DFT results

With spin-polarised G₀W₀@r2SCAN, we obtain for VSbO$_4$ (vanadium antimonate) (I4$_1$md, No. 109) (start: r²SCAN) an energy of the lowest unoccupied d state above the CBM (G0W0 from r2SCAN) of 0.56 eV. Calculations on LiV$_2$S$_4$ (C2/m, No. 12) with r2SCAN meta-GGA yield a ΔH$_f$ of -1.24 eV/atom. Calculations on SrAu$_3$Zn$_2$ (P6/mmm, No. 191) with r2SCAN meta-GGA yield an atomic volume of 20.1 Å³/atom. Calculations on (PCl3)(POCl3) (P-1) with r2SCAN+D4 yield a net spin moment of 0.00 μ_B/atom. With HSEsol, we obtain for NaAlTe$_2$ (I-42d, No. 122) a calculated energy band gap of 3.11 eV. With r2SCAN meta-GGA, we obtain for NbCo$_2$Zn (I4/mmm, No. 139) an atomic volume of 13.0 Å³/atom. With DD-r2SCANH with spin-orbit coupling, we obtain for LaN (lanthanum nitride) (Pnma, No. 62) an E$_g$^dir − E$_g$ (DD-r2SCANH) of 0.02 eV. Calculations on PrCr$_2$B$_6$ (Immm, No. 71) with DFT (PBE) (remark: 4f moments left out) yield a net spin moment of 0.00 μ_B/atom.